With harmonic transition-state theory on optB88-vdW//rev-vdW-DF2, we obtain for the reaction SiH3Cl* → SiH2Cl* + H* on Si-terminated CoSi2(111) precovered with 6.3 CH2CHCH2 per nm² (1.12 nm² cell) (remark: the same calculation in rev-vdW-DF2 missed its lab check on clean surfaces' barriers; the surface itself rearranges; the layer rearranges into a higher form than its reference, and a lower one may exist; the barrier may be too high, as the path starts above the reactants' lowest state; the search may have missed a lower arrangement of the layer; a lower path may have been missed; DFT didn't follow the whole path) a log10(k_rev/s⁻¹) at 300 °C, per site at unit coverages of 0.0.
With harmonic transition-state theory on RPBE//rev-vdW-DF2, we obtain for the reaction Zn(C2H5)(acac)* → Zn(C2H5)* + acac* on Co(0001) (acac: acetylacetonate) (remark: the path may not begin at the reactant's pose; no saddle, as the path falls straight to the products) a log10(k_rev/s⁻¹) at 300 °C, per site at unit coverages of 7.1 and a log10 of the reactive uptake coefficient per gas-surface collision at T = 300 °C of -12.9.